{"compound": "α-Al2O3", "space_group": "#167", "system": "point defect Ge_Al, charge -2, spin 1/2, about C3 symmetry, nucleus: Al with 6 O at 1.86 to 1.97 Å, 3.21 Å from the atom with the most spin", "method": "PBEsol on HSE06 geometries", "remark": "this charge is never the stable one", "quadrupole coupling eQVzz/h of ²⁷Al [MHz]": 2.54, "net spin on the atom (in its Voronoi cell) [electrons]": 0.001}
{"compound": "wurtzite AlN", "space_group": "P63mc", "system": "vacancy of Al next to interstitial H, charge 0, spin 1, about Cs symmetry, nucleus: Al with 4 N at 1.87 to 1.89 Å, 1.87 Å from the atom with the most spin, mean of 2 alike, the higher in isotropic coupling's size of 2 such", "method": "HSE06", "quadrupole coupling eQVzz/h of ²⁷Al [MHz]": 2.66, "field-gradient asymmetry η": 0.72, "net spin on the atom (in its Voronoi cell) [electrons]": 0.000, "net s spin on the atom (in its PAW sphere) [electrons]": -0.003, "net p spin on the atom (in its PAW sphere) [electrons]": -0.005, "net d spin on the atom (in its PAW sphere) [electrons]": 0.004}